Computed values

Q: What does PBEsol+SOC give for ordered Fe$_{2}$Sb$_{0.5}$As$_{0.5}$ in Imma, No. 74?
A: The density of states N(E) averaged over approximately E$_{F}$ ± 0.4 eV is 0.982 states/eV per atom, the largest on-site spin moment is 2.496 μ_B and the maximum on-site orbital magnetic moment (absolute value) is 0.077 μ_B.

Q: What does hybrid DFT (HSE06) give for Rb$_{2}$NaInI$_{4}$ in P2/m, No. 10 (biaxial ε$_{∥}$ = +1.5%, (100) plane)?
A: The calculated smallest direct gap is 3.607 eV.

Q: What does r2SCAN+D3(BJ) give for Rb$_{2}$CaSnO$_{4}$ in P2/m, No. 10?
A: The average volume per atom is 15.7 Å³/atom.

Q: What does DFT (r2SCAN) give for ordered Al$_{0.5}$In$_{0.5}$Pt in Cmcm, No. 63?
A: The electron-phonon coupling constant λ is 0.260 and the electron MFP at 300 K is 16.42 nm.